Simulation summary

[ωB97M-V//ωB97X-D3(BJ)] gaseous ZrBr4, name: zirconium tetrabromide: energy change on structural relaxation of the cation after vertical ionization = -0.59 eV, anion relaxation energy (E_relaxed − E_neutral geometry) = -0.45 eV
[ωB97M-V//ωB97X-D3(BJ)] gaseous SiH(OSiH3), name: hydrido(siloxo)silicon: energy change on structural relaxation of the cation after vertical ionization = -0.60 eV, anion relaxation energy (E_relaxed − E_neutral geometry) = -0.24 eV
[ωB97M-V//ωB97X-D3(BJ)] gaseous ReO3H, name: hydridotrioxorhenium: cation relaxation energy (E_rearranged − E_neutral geometry) = -2.82 eV, anion relaxation energy (E_relaxed − E_neutral geometry) = -0.38 eV
[ωB97M-V//ωB97X-D3(BJ)] gaseous tBuBr, name: tert-butyl bromide: adiabatic minus vertical energy of the cation (relaxed cation is a loose complex of fragments) = -0.37 eV
[ωB97M-V//ωB97X-D3(BJ)] gaseous ReCl, name: rhenium monochloride (remark: a ground state's spin is unsure): energy change on structural relaxation of the cation after vertical ionization = -0.01 eV, anion relaxation energy (E_relaxed − E_neutral geometry) = -0.30 eV
[ωB97M-V//ωB97X-D3(BJ)] gaseous AlMe2(vinyl), name: dimethyl(vinyl)aluminium: energy change on structural relaxation of the cation after vertical ionization = -0.89 eV
[ωB97M-V//ωB97X-D3(BJ)] gaseous C6F12O, name: perfluoro(2-methyl-3-pentanone): energy change on structural relaxation of the cation after vertical ionization = -0.48 eV, anion relaxation energy (E_relaxed − E_neutral geometry) = -0.65 eV
[ωB97M-V//ωB97X-D3(BJ)] gaseous ZnMe2(PMe3), name: dimethyl(trimethylphosphine)zinc: energy change on structural relaxation of the cation after vertical ionization = -1.00 eV
[ωB97M-V//ωB97X-D3(BJ)] gaseous SiMe(OH)2, name: dihydroxo(methyl)silicon: energy change on structural relaxation of the cation after vertical ionization = -1.38 eV, anion relaxation energy (E_relaxed − E_neutral geometry) = -0.60 eV
[ωB97M-V//ωB97X-D3(BJ)] gaseous PGMEA, name: 1-methoxy-2-propyl acetate: cation relaxation energy (E_rearranged − E_neutral geometry) = -1.55 eV
[ωB97M-V//ωB97X-D3(BJ)] gaseous CCl2, name: dichloromethylene: energy change on structural relaxation of the cation after vertical ionization = -0.89 eV, anion relaxation energy (E_relaxed − E_neutral geometry) = -0.35 eV
[ωB97M-V//ωB97X-D3(BJ)] gaseous SiHBr, name: bromosilylene: energy change on structural relaxation of the cation after vertical ionization = -0.32 eV, anion relaxation energy (E_relaxed − E_neutral geometry) = -0.17 eV